{"compound": "tetragonal titanium aluminum nitride TiAlN2", "space_group": "I4_1/amd, tetragonal", "system": "phosphorus at an interstitial site, non-ground-state site, P occupying an N site and displacing that N, CN 3 Al / 3 Ti / 2 N, host N off lattice sites, d = 0.08 Å to nearest ideal N site", "method": "DFT-r2SCAN", "vibrational energy ħω of P in the fixed host (lowest of three modes) [meV]": 53, "vibrational energy ħω of P in the fixed host (middle of three modes) [meV]": 60, "vibrational energy ħω of P in the fixed host (highest of three modes) [meV]": 67}
{"compound": "OsAl", "space_group": "Pm-3m", "system": "P migration by the interstitial mechanism, at the highest saddle for diffusion in three dimensions, P next to 3 Al and 6 Os, host Al displaced off the lattice sites", "method": "DFT-r2SCAN", "vibrational energy ħω of P in the fixed host (lower of two modes across the path) [meV]": 59, "vibrational energy ħω of P in the fixed host (higher of two modes across the path) [meV]": 70}